First-principles data

Formula, Space group, Functional, Remark, Formation energy with respect to competing phases [meV per atom]
ZnBe5O6, P31m, r2SCAN, -, 39
orthorhombic ZrSn2O6, No. 58, r2SCAN, -, 27
GeBr2, P21/m, r2SCAN+rVV10, -, 17
orthorhombic Ag3Au3In, No. 44, r2SCAN, with spin-orbit coupling, 42